DFT results

- Ge DB (Ge_2Si back-bonded) near SiO2/relaxed Si0.25Ge0.75(001), 0.5 Å into the Si0.25Ge0.75 from interface 2: HSE06 (remark: one site in one model; this method failed its lab check on Si and SiC) energy of the 0/-1 transition level relative to the valence-band edge of Si0.25Ge0.75 0.34 eV